DFT results

formula  symmetry  case  method  remark  result  lab value
LaAgO3  R-3c  on the lattice of LaCuO3  hybrid DFT (HSE06)  without LO-TO splitting  ω_max(Γ) 793 cm⁻¹  -
ordered Zr0.5Ti0.5Zn5  C2/m  -  PBEsol+DMFT  -  highest long-lived on-site d-electron moment in the paramagnetic (PM) phase 0.399 μB; maximum equal-time d-shell moment 1.828 μB; QP mass enhancement 1.156  -
ordered Zr0.5Ti0.5V2  F-43m  -  hybrid DFT (HSE06)  -  lowest ω_opt(Γ) (< 0 if imaginary) -143.1 cm⁻¹  -
4H-zinc monosulfide  -  under uniaxial strain of +0.8% in the [0001] direction  hybrid DFT (HSE06)  -  calculated band gap Eg 3.4 eV  unstrained ZnS (4H, P63mc): band gap 3.85 eV
Li2AgInCl6  R3  -  DD-r2SCANH  -  calculated minimum direct band gap 5.235 eV  -
CoAl2  Fm-3m  -  DFT (PBEsol)  -  frequency of the highest optical mode at Γ in the computed cell 340.9 cm⁻¹; Poisson's ratio νH in the Hill approximation 0.323; longitudinal sound velocity vl (polycrystalline) 6.724 km/s; polycrystalline shear wave velocity 3.440 km/s; θD from the mean sound velocity 468.7 K  -
CaPdAuAg  I-4m2  -  DFT (PBEsol)  -  elastic constant C13 83.74 GPa; elastic constant C33 144.1 GPa; elastic constant C44 50.32 GPa; orientationally averaged unscreened plasma frequency 5.367 eV; ωp (basal plane) 5.196 eV; Drude plasma energy ħω_p along the c axis 5.695 eV  -
Mg4HgSe2Te3  Imm2  -  MACE-MPA-0 (machine-learned potential)  -  atomic volume 32 Å³/atom  -